compound & system & method & remark & molecular adsorption energy (negative if bound) [eV] \\
\hline
amorphous HfO2 with 6.7 OH per nm² & tris(methylcyclopentadienyl)yttrium adsorbed on a full inhibitor layer of butanethiol (bound by BuSH + OH* → C4H9S* + H2O; 3.3 per nm²), 1.19 nm² cell & HSE06-D3(BJ)//r2SCAN+rVV10 & not checked against measurements; crowded by its periodic images; one patch of a glass that a learned potential made & -0.92 \\
clean W(110) & H2 adsorbed on a full inhibitor layer of N,N-dimethylaniline (bound by PhNMe2 → C8H10N* + ½ H2; 2.0 per nm²), lateral cell area: 1.48 nm² & optB88-vdW//r2SCAN+rVV10 & r2SCAN+rVV10 missed its lab check on layers' densities and losses & -0.09 \\